DFT results

Formula, Symmetry, System, Theory, Remark, Result
TiAu2, I4/mmm, "+1.6% biaxial strain in the (001) plane, other dimensions held", GGA-PBEsol, -, "density of states within about 0.2 eV of the Fermi level 0.616 states/eV per atom; mean Fermi velocity 2.005 10⁵ m/s; spin polarisation near the Fermi level 36.22 %; largest spin moment on one atom 0.232 μB; energy relative to the unstrained cell 9.086 meV/atom; mean in-plane stress, positive in tension 5.559 GPa"
RuO2, I41/amd, -, GGA-PBEsol, -, density of states within about 0.2 eV of the Fermi level 0.678 states/eV per atom
monoclinic Co₃CuTe₄, P2/m, -, LDA, -, density of states within about 0.2 eV of the Fermi level 0.844 states/eV per atom; largest spin moment on one atom 0.000 μB
trigonal InBP₂, P3̄m1, -, PBEsol+SOC, -, density of states within about 0.2 eV of the Fermi level 0.360 states/eV per atom
rhombohedral PbSi₃C₄, R3m, with the lattice vectors of GeSi₃C₄, LDA, -, density of states within about 0.2 eV of the Fermi level 0.286 states/eV per atom
orthorhombic HfWO₅, Amm2, -, GGA-PBEsol, doubtful, density of states within about 0.2 eV of the Fermi level 0.090 states/eV per atom
cubic YHg, Pm3̄m, "biaxial ε∥ = +2%, (001) plane", LDA (VWN), -, density of states within about 0.2 eV of the Fermi level 1.166 states/eV per atom; mean Fermi velocity 3.202 10⁵ m/s
orthorhombic Cr₃Si₄As₂, C222, -, GGA-PBEsol, -, density of states within about 0.2 eV of the Fermi level 0.619 states/eV per atom; spin polarisation near the Fermi level 38.17 %; largest spin moment on one atom 0.922 μB